Calculations on Ti₃NiAl₆ (Amm2) with PBEsol yield a formation energy of -0.32 eV per atom.